DFT results

When an As vacancy near the interface of pseudomorphic Al0.25Ga0.75As on GaAs(001) (7.8 Å into the Al0.25Ga0.75As from interface 2, at a site bonded to 1 Al + 3 Ga) is calculated with HISS (remark: one site in one model; one charge is only metastable; the same calculation in HSE06 missed its lab check), the energy of the +2/+1 transition level relative to the valence-band edge of GaAs is -0.02 eV.
When ZrN (Fm-3m) (under uniaxial tension along [221], all other stress components relaxed) is calculated with r2SCAN, the tensile stress (true) at 1% extension is 3.39 GPa, the tensile stress (true) at 2.5% extension is 8.39 GPa, the tensile stress (true) at 5% extension is 16.4 GPa, the tensile stress (true) at 7.5% extension is 23.8 GPa, the tensile stress (true) at 10% extension is 30.6 GPa and the tensile stress (true) at 12.5% extension is 36.6 GPa.